Computed values

Calculations on ordered ZrBr1.5Cl2.5 [No. 1] with PBE+D3(BJ) yield a mass density of 3.364 g/cm3, an average distance from each atom to its closest neighbor of 2.443 Å, a lattice parameter along the a axis of 6.309 Å, a b of 6.490 Å, a unit-cell edge length c of 7.620 Å and an avg. NN distance (Cl) of 2.434 Å.
With DFT-PBEsol, we obtain for ordered Sn0.5Si0.5 [No. 216] a mass density of 4.519 g/cm3, an average distance from each atom to its closest neighbor of 2.597 Å, an average nearest-neighbor distance around Si (CN = 4) of 2.597 Å and an average nearest-neighbor distance around Sn (CN = 4) of 2.597 Å.
With DFT-PBEsol, we obtain for Mg1 N8 Si4 Zn3 [No. 1] a mass density of 4.451 g/cm3, an average distance from each atom to its closest neighbor of 1.818 Å, a lattice parameter along the a axis of 5.023 Å, a b of 5.248 Å, a unit-cell edge length c of 6.295 Å and an average nearest-neighbor distance around Zn (CN = 4) of 2.043 Å.
Calculations on Li1 Na1 Nb1 O6 Ta1 [No. 146] with DFT-PBEsol yield a mass density of 5.870 g/cm3, an average distance from each atom to its closest neighbor of 1.975 Å, a lattice parameter along the a axis of 5.336 Å, a unit-cell edge length c of 13.76 Å, an average nearest-neighbor distance around Li (CN = 6) of 2.215 Å and an average nearest-neighbor distance around Na (CN = 6) of 2.414 Å.
With DFT-PBE, we obtain for Fe3Ni5B4 [Pm] a mass density of 7.819 g/cm3, an average distance from each atom to its closest neighbor of 2.114 Å, a lattice parameter along the a axis of 5.005 Å, a b of 4.251 Å, a unit-cell edge length c of 5.033 Å and a conventional unit cell angle β of 90.45 degrees.
Calculations on Ba6 Ge1 O10 Si1 [No. 121] with DFT-PBEsol yield a mass density of 5.928 g/cm3, an average distance from each atom to its closest neighbor of 2.143 Å, a lattice parameter along the a axis of 7.289 Å, a unit-cell edge length c of 11.44 Å, an average nearest-neighbor distance around Si (CN = 4) of 1.656 Å and an average nearest-neighbor distance around Ge (CN = 4) of 1.764 Å.
Calculations on ordered PdTe1.75S0.25 [No. 146] with DFT-PBE yield a mass density of 7.740 g/cm3, an average distance from each atom to its closest neighbor of 2.694 Å, a lattice parameter along the a axis of 9.363 Å, an average nearest-neighbor distance around Te (CN = 4) of 2.784 Å and an average nearest-neighbor distance around S (CN = 4) of 2.661 Å.
Calculations on Co2 Fe1 Ga1 Ti2 [No. 63] with DFT-PBE yield a mass density of 7.179 g/cm3, an average distance from each atom to its closest neighbor of 2.464 Å, a lattice parameter along the a axis of 4.896 Å, a b of 8.285 Å, a unit-cell edge length c of 7.737 Å and an average nearest-neighbor distance around Fe (CN = 12) of 2.613 Å.
With DFT-PBEsol, we obtain for Cu1 O8 Sc1 W2 [No. 15] a mass density of 7.413 g/cm3, an average distance from each atom to its closest neighbor of 1.895 Å, a lattice parameter along the a axis of 9.487 Å, a b of 11.51 Å, a unit-cell edge length c of 4.957 Å and a conventional unit cell angle β of 91.10 degrees.
With DFT-PBE, we obtain for Sr2AlIn3S8 [Pm] a mass density of 3.639 g/cm3, an average distance from each atom to its closest neighbor of 2.490 Å, a lattice parameter along the a axis of 6.153 Å, a b of 10.72 Å, a unit-cell edge length c of 6.255 Å and a conventional unit cell angle β of 117.3 degrees.
Calculations on As2 Ga6 P3 Sb1 [No. 5] with DFT-PBE yield a mass density of 4.678 g/cm3, an average distance from each atom to its closest neighbor of 2.440 Å, a lattice parameter along the a axis of 12.76 Å, a b of 5.691 Å, a unit-cell edge length c of 8.075 Å and a conventional unit cell angle β of 108.6 degrees.
With DFT-PBEsol, we obtain for Al2 B1 Ga1 N4 [No. 6] a mass density of 4.173 g/cm3, an average distance from each atom to its closest neighbor of 1.737 Å, a lattice parameter along the a axis of 4.855 Å, a b of 2.998 Å, a unit-cell edge length c of 5.210 Å and a conventional unit cell angle β of 90.19 degrees.
Calculations on K2TaNbS6 [Pm] with DFT-PBEsol yield a mass density of 3.975 g/cm3, an average distance from each atom to its closest neighbor of 2.500 Å, an average nearest-neighbor distance around Nb (CN = 3) of 2.278 Å and an average nearest-neighbor distance around Ta (CN = 3) of 2.289 Å.
With DFT-PBE, we obtain for Na3 S2 Sb1 Se2 [No. 42] a mass density of 3.312 g/cm3, an average distance from each atom to its closest neighbor of 2.614 Å, a lattice parameter along the a axis of 9.941 Å, a b of 10.89 Å, a unit-cell edge length c of 7.649 Å and an avg. NN distance (S) of 2.363 Å.
With PBE+D3(BJ), we obtain for Se2S [C2] a mass density of 4.409 g/cm3, an average distance from each atom to its closest neighbor of 2.272 Å, a lattice parameter along the a axis of 6.897 Å, a b of 4.232 Å, a unit-cell edge length c of 4.905 Å and a conventional unit cell angle β of 91.18 degrees.
With DFT-PBE, we obtain for MgScIn5HfO12 [C2] a mass density of 5.555 g/cm3, an average distance from each atom to its closest neighbor of 2.051 Å, a lattice parameter along the a axis of 11.61 Å, a b of 9.386 Å, a unit-cell edge length c of 5.952 Å and a conventional unit cell angle β of 110.8 degrees.